Calculated properties

r2SCAN+rVV10 gives In at the Mo position (InMo) in Al3MoW2N6 (space group P3m1, #156) (1 out of 4) (remark: doubtful: the cells may differ in a second way, such as a distortion that only some of them made, so their differences needn't come from the stated change) a N(E) within ~0.4 eV of EF of 0.289 states/eV per atom, a spin polarization near EF of -7.00 %, a total magnetization of the cell of 3.688 μ_B and a maximum site-projected spin moment of 0.407 μ_B.